DFT results

| Crystal | Symmetry | Theory | Energy of formation [eV/atom] |
|---|---|---|---|
| ZrMgK2Se4 | P2/m, No. 10 | r²SCAN+rVV10 | -1.6 |
| C9H4S4 | C2/c, No. 15 | r²SCAN+rVV10 | 0.1 |
| C15H14N3O2Pd | P-1, No. 2 | r²SCAN+rVV10 | -0.1 |
| Ca10As6O24Se | P-3, No. 147 | DFT-r2SCAN | -2.5 |
| Ga4AgPt3Sr2 | P-4m2, No. 115 | DFT-r2SCAN | -0.8 |
| PuCaTe2 | P-3m1, No. 164 | r²SCAN+rVV10 | -1.7 |
| PtRh2RuLa8 | P2/m, No. 10 | DFT-r2SCAN | -0.6 |
| BiAgRb2F6 | P21/c, No. 14 | DFT-r2SCAN | -2.5 |
| Co3Sr4C5 | P-1, No. 2 | DFT-r2SCAN | -0.1 |
| MoZrBa2O6 | I4/mmm, No. 139 | r²SCAN+U | -3.2 |
| Ga5AuLa | P4/mmm, No. 123 | DFT-r2SCAN | -0.4 |
| Pd3Sc2Si4 | Cmce, No. 64 | DFT-r2SCAN | -0.8 |
| ZnCu2La | Pnma, No. 62 | DFT-r2SCAN | -0.2 |
| Sr2Pt6AlB | R-3m | DFT-r2SCAN | -0.8 |
| Ag2RbIBr6 | P1, No. 1 | r²SCAN+rVV10 | -0.6 |
| Zn10Co2Sc | Cmcm, No. 63 | DFT-r2SCAN | -0.1 |